Compound  System  Functional  Remark  Result
one H2 molecule on free-standing graphene with a divacancy whose 4 rim atoms each carry one H  at the transition state for permeation  r2SCAN+rVV10  -  d(H–H) in the molecule 0.739 Å; mean in-plane displacement of the closest C atoms away from the guest (opening widening) 0.06 Å; mean in-plane displacement of the closest H atoms away from the guest (opening widening) 0.19 Å; maximum atomic displacement in the sheet 0.53 Å; deformation energy E_def of the sheet 1.04 eV; total magnetic moment 0.00 Bohr magnetons
one H2 molecule on free-standing monolayer 1H-MoSe2 with a vacancy of one Mo and three of its Se neighbours (cut from the upper face)  physisorbed above the sheet, at its energy minimum  r2SCAN+rVV10  the defect has reconstructed, with an atom moved to another site; the molecule can also react with the sheet  d(H–H) in the molecule 0.745 Å; maximum atomic displacement in the sheet 0.01 Å; total magnetic moment 0.00 Bohr magnetons